DFT results

Crystal & Symmetry & Theory & Result \\
\hline
MgHfF6 & P4/mmm & PBE0 & magnetic moment 0.00 μ_B/atom \\
orthorhombic AlBe₂B₂ & Pmma, #51 & DFT (r2SCAN) & magnetic moment 0.00 μ_B/atom \\
trigonal GaInCeH & P3m1, #156 & DFT (r2SCAN) & magnetic moment 0.25 μ_B/atom \\
KMg2Fe3S7 & R3m & DFT (r2SCAN) & maximum atomic magnetic moment μ_max 3.53 μB; saturation magnetization 0.00 T; energetic preference for ferromagnetism over the lowest-lying alternative ordering -266 meV per magnetic atom \\
tetragonal Cu₃Ni₇Te₂ & P4̄m2, #115 & DFT (PBE) & calculated density 7.90 g/cm3; E_hull (compound itself excluded from the hull) 30 meV per atom; E_coh 4.10 eV/atom; density of states at the Fermi energy 1.04 per eV per atom \\
cubic Mn₃CdS₄ & P4̄3m, #215 & DFT (r2SCAN) & net magnetization μ₀M with unconstrained spin directions 0.00 T; net magnetization per magnetic atom after relaxation of the spin directions 0.00 μB \\
orthorhombic Al₂Mg₂Te₂S₃ & Imm2, #44 & hybrid DFT (HSE06) & computed VBM–CBM gap 2.81 eV \\
rock-salt EuTe & - & r²SCAN+U, with Eu²⁺ and U = 5 eV & energy position of the first unoccupied 4f state from r²SCAN+U 9.2 eV; highest filled 4f level in r2SCAN+U -1.1 eV \\
RbPO3 & P21/c & DFT (PBE) & calculated density 3.10 g/cm3; E_hull (compound itself excluded from the hull) 6 meV per atom; E_coh 4.97 eV/atom \\
triclinic NbNaOCl₄ & P1, #1 & rev-vdW-DF2 & magnetic moment 0.00 μ_B/atom \\
triclinic Rb₂AsTe₃ & P1̄, #2 & r²SCAN+rVV10 & formation energy -0.65 eV/atom \\
VMnNi6 & P4/mmm & r²SCAN+rVV10 & E_hull (compound itself excluded from the hull) 10 meV per atom; E_coh 4.94 eV/atom; density of states at the Fermi energy 0.60 per eV per atom \\
CuPN2 & I-42d & the RPA on the volume (on PBE's orbitals) & RPA atomic volume 9.63 Å³/atom \\
cubic ZnBeMn₆C₂ & Fm3̄m, #225 & DFT (r2SCAN) & magnetic moment 1.94 μ_B/atom \\
rhombohedral BiPb₃Cs₃ & R3c, #161 & DFT (r2SCAN) & calculated density 5.57 g/cm3; E_hull (compound itself excluded from the hull) 42 meV per atom; E_coh 2.22 eV/atom \\
monoclinic GaMn₂O₄ & Cm, #8 & DFT (r2SCAN) & calculated density 5.32 g/cm3; E_hull (compound itself excluded from the hull) 64 meV per atom; E_coh 4.97 eV/atom \\
tetragonal AuRhSc₂Sb₂ & I4̄2d, #122 & DFT (PBE) & computed Eg (direct) 0.53 eV \\
VMoO3 & R-3 & r²SCAN linear response & paramagnetic Curie temperature θp from linear-response theory -1118 K \\
LaCdSbO & P4/nmm & r²SCAN+rVV10 & formation energy -1.94 eV/atom \\
monoclinic FeHgF₃ & C2/m, #12 & r²SCAN+U & maximum atomic magnetic moment μ_max 3.75 μB; saturation magnetization 0.00 T; energetic preference for ferromagnetism over the lowest-lying alternative ordering -11 meV per magnetic atom \\
cubic InTlCs₂F₆ & Fm3̄m, #225 & DFT (r2SCAN) & magnetic moment 0.00 μ_B/atom \\
tetragonal BiPd₈Gd & P4/m, #83 & DFT (r2SCAN) & bulk modulus 143 GPa \\
rhombohedral Cu₃SbSe₃ & R3̄, #148 & DFT (r2SCAN) & calculated density 6.01 g/cm3; E_coh 3.25 eV/atom \\
tetragonal IrRu₃Mg₂Si₂ & P4̄m2, #115 & DFT (r2SCAN) & formation energy -0.46 eV/atom \\